Computed values

Calculations on ordered CsI₀.₅Br₀.₅ (P4/mmm, no. 123) with HSE yield a calculated E_g (direct) of 4.751 eV.

With HSE06@PBE, we obtain for tetragonal ZrOS (P4/nmm) (-0.75% biaxial strain in the (001) plane) a calculated E_g (direct) of 1.822 eV.